Computed values

crystal, symmetry, case, theory, remark, result
α-quartz silica, P3₂21, point defect Znᵢ, HSE06 hybrid DFT, further charges may be stable, double donor level (2+/+) above Ev 4.57 eV; double donor level (2+/+) below Ec 3.24 eV; donor level (+/0) above Ev 4.85 eV; donor level (+/0) below Ec 2.96 eV
orthorhombic SbOF (antimony(III) oxyfluoride), Pnma, -, r2SCAN+rVV10, -, 1L electron affinity 3.15 eV; monolayer thickness between outermost atomic centers 4.00 angstrom; bulk layer spacing d 6.03 angstrom; shortest distance between atoms in adjacent layers 2.75 angstrom
triclinic CaMgP₂O₇ (calcium magnesium pyrophosphate), P1̄, point defect Oᵢ, r2SCAN with HSE06 band edges, -, number of unpaired electrons per defect of charge +2 0.00; number of unpaired electrons per defect of charge +1 1; number of unpaired electrons per defect of charge 0 0.00; number of unpaired electrons per defect of charge -1 1; number of unpaired electrons per defect of charge -2 0.00
orthorhombic Ag1 La2 Mg4 Pt1(001), Amm2, "terminated by half a layer of La, with 2 Mg and Ag beneath", r2SCAN meta-GGA, -, electron work function 2.95 eV
NiZnSb, F-43m, dilute Al solute, r2SCAN meta-GGA, it replaces Zn, E_sol at the solubility limit 0.11 eV; volume change ΔV 0.2 Å³ per solute atom
MgGa2Se2S2, R-3m, "F on Se's site, in the growth that favours it most", r2SCAN+rVV10 with HSE06 band edges, -, defect formation energy of the +1 charge state for EF at the valence band edge 1.37 eV; defect formation energy of the -1 charge state for EF at the valence band edge 4.33 eV
Bi14O16(SeO4)5, C2, "Bi vacancy, site 4c at 0.24 0 0.82", r2SCAN with HSE06 band edges, -, ZPL of the conduction-band-to-defect transition (initial charge state +1) 2.11 eV; Franck–Condon shift for electron capture at charge +1 1.32 eV; average phonon energy for electron capture in charge state +1 79 meV; classical barrier for electron capture by multiphonon emission at a center of charge +1 0.12 eV
Mg2BrCl3, R-3m, O on Cl's site, r2SCAN+rVV10 with HSE06 band edges, -, donor level (+/0) above Ev 1.26 eV; donor level (+/0) below Ec 5.26 eV; acceptor level (0/−) above Ev 2.01 eV; acceptor level (0/−) below Ec 4.51 eV
tetragonal Hf2 In1 Pd2 Sb1(100), I4̄2d, "terminated by half a layer of Pd, with Hf₂InSb beneath", r2SCAN meta-GGA, -, mean of the two principal surface stresses (tension positive) 1.8 N/m
monoclinic hafnium oxide, -, Lu_Hf–La_Hf center, PBE0, the host may rearrange around La_Hf–Lu_Hf(+2); the host may rearrange around La_Hf(+1), "binding energy Eb (La_Hf⁺ + Lu_Hf⁺ -> (La_Hf-Lu_Hf)²⁺, positive = bound) 1.18 eV"
bixbyite indium oxide, -, Mg_In–Ge_In center, HSE06 hybrid DFT, -, "binding energy Eb (Ge_In⁺ + Mg_In⁰ -> (Ge_In-Mg_In)⁺, positive = bound) 0.19 eV; binding energy Eb (Ge_In⁺ + Mg_In⁻ -> (Ge_In-Mg_In)⁰, positive = bound) 0.40 eV"
cubic ordered AlSb₀.₇₅As₀.₂₅, P4̄3m, electron trapped by its own lattice distortion, r2SCAN+rVV10, no self-trapped carrier was found, self-trapping energy 0.00 eV
monoclinic As3 Ge2 P1 Zn2, C2, "substitutional vanadium impurity at the Zn site, at the chemical potential limit most favorable to the defect", r2SCAN with HSE06 band edges, -, formation energy (EF = Eg/2) 1.62 eV
monoclinic Cs1 O6 U1 V1(001), P2₁/c, "O-terminated, with O and U beneath, from the bulk band edges", r2SCAN meta-GGA, -, VBM depth below vacuum 6.30 eV
GaV4S8, F-43m, "(111) surface, ending in Ga over S", r2SCAN meta-GGA, -, electron work function 5.38 eV
B2AsP, P-4m2, "Se on As's site, in the growth that favours it most", r2SCAN with HSE06 band edges, further charges may be stable, formation energy (EF = Eg/2) 1.39 eV
Mg2TiO4, P4122, "(100) surface, ending in Mg3TiO4 over 2 O and 2 Mg, from the bulk band edges", HSE06 hybrid DFT, -, E_vac − E_CBM 2.65 eV
monoclinic Ag2 In2 S1 Se3, C2, "point defect F_Se, at (0, 0.76, 0), Wyckoff 2a", HSE06 hybrid DFT, -, donor level (+/0) above Ev 1.15 eV; donor level (+/0) below Ec 0.01 eV
monoclinic Hf1 O4 Zn2(201̄), C2/m, "O-terminated, with Zn beneath", r2SCAN meta-GGA, -, theoretical electronic band gap of the surface 3.32 eV
Na3ScF6, P21/c, self-trapped electron, r2SCAN meta-GGA, -, self-trapping energy 1.95 eV; depth of the level below the bottom of the conduction band 3.99 eV; distortion energy E_dist 2.04 eV; hopping activation energy Ea 0.69 eV
2H-tungsten ditelluride, -, "point defect Sb_Te, at the chemical potential limit most favorable to the defect", r2SCAN+rVV10 with HSE06 band edges, -, defect formation energy of the 0 charge state for EF at the valence band edge 1.50 eV; defect formation energy of the -1 charge state for EF at the valence band edge 1.59 eV
monoclinic Mo1 Na1 O5 Sb1(100), P2₁/c, "O-terminated, with Na beneath, from the bulk band edges", HSE06 hybrid DFT, -, E_vac − E_CBM 3.11 eV
NiGa2O4, Imma, "(001) surface, ending in half a plane of Ga2O4 over Ga", r2SCAN+U, -, "Ni magnetic moment (topmost sites, within atomic spheres) 1.68 μB"
BeZnSi2P4, I-4, "Zn vacancy, in the growth that favours it most", r2SCAN with HSE06 band edges, further charges may be stable, formation energy (EF = Eg/2) 2.16 eV